Computed values

compound, system, theory, remark, result
CHOH on CH2CHCHCH2/Mo(110) at a precoverage of 1.8 CH2CHCHCH2/nm², 1.12 nm² of surface per periodic cell, r2SCAN+rVV10//rev-vdW-DF2, the same calculation in rev-vdW-DF2 missed its lab check on clean surfaces; the layer has a lower arrangement that the search missed, "ΔE_form with CH4, H2O and H2 gases as the energy reference 1.10 eV"
Al(CH3)Cl on Al/Rh-terminated RhAl(110) with 5.9 preadsorbed Al(CH3) per nm², 1.01 nm² of surface per periodic cell, optB88-vdW//rev-vdW-DF2, the same calculation in rev-vdW-DF2 missed its lab check on clean surfaces, "formation energy referenced to solid Al and gas-phase CH4, HCl and H2 -2.05 eV; ΔΔE_ads vs. clean surface (positive = weaker binding) 0.29 eV"
O vacancy near the amorphous Y2O3/amorphous SiO2 interface, "2.7 Å inside amorphous Y2O3 from interface 1, site with 4 bonds to Y, E_F set at E_V of amorphous Y2O3, exchange with O2 molecules", HISS, one site in one model; the defect moves or rebonds away from this site; a lower structure may be missing; not checked against measurements, E_form(q = +2) -2.40 eV
Si-terminated MnP-type RhSi(011) (axes b < a < c) precovered with 8.8 I per nm² with adsorbed atomic H, 1.58 nm² of surface per periodic cell, optB88-vdW//rev-vdW-DF2, the same calculation in rev-vdW-DF2 missed its lab check on clean surfaces, E_f [reference species: H2(g)] -0.21 eV; ΔΔE_ads vs. clean surface (positive = weaker binding) 0.10 eV
CHCCH(CH)O on Rh(100), -, RPBE//rev-vdW-DF2, the same calculation in rev-vdW-DF2 missed its lab check, "ΔE_form with CH4, H2O and H2 gases as the energy reference 6.37 eV"
Si vacancy near the interface of coherently strained Ge on Si(001), "2.1 Å into the Si from interface 1, at a site bonded to 4 Si, Fermi level at the VBM of Ge, against Si", r2SCAN, one site in one model; a nearby site is lower; a lower state of another sort isn't counted; not checked against measurements, E_form(q = 0) 3.76 eV
Ga on Si's site near the interface of SiO2 on the polar faces of GaN, "2.0 Å into the amorphous SiO2 from interface 1, the Ga face, (0001), of GaN against SiO2, at a site bonded to 4 O, Fermi level at the VBM of GaN, against α-Ga and Si", HSE06, one site in one model; a hybrid's energy for a metal is a doubtful reference; not checked against measurements, E_form(q = +1) 4.87 eV; E_form(q = 0) 5.34 eV; E_form(q = -1) 6.30 eV
Ru(cyclo[CH2CHCHCHCHCH]) adsorbed on Ru/Si-terminated CsCl-type RuSi(110) precovered with 14.4 Si per nm², 0.97 nm² of surface per periodic cell, rev-vdW-DF2, this method missed its lab check on clean surfaces, "formation energy (reference species: Ru(s), CH4(g), H2(g)) 5.16 eV; ΔΔE_ads vs. clean surface (positive = weaker binding) -1.00 eV"